[VO2(C2O4)(H2O)]⁻ anion in water, distorted trigonal bipyramidal, singlet, ligand bound by 2 carboxyl O; ligand, in any protonation state: oxalate
functional: ωB97M-V/SMD//B3LYP-D4 with no outer waters
min. Wiberg BO for V–O(carboxyl): 0.40
highest V–O(carboxyl) Wiberg bond order: 0.47
lowest Wiberg bond index (WBI) among the vanadium–oxo bonds: 1.83
greatest Wiberg BO of any V–oxo bond: 1.84
Wiberg bond index for V–O(aqua): 0.30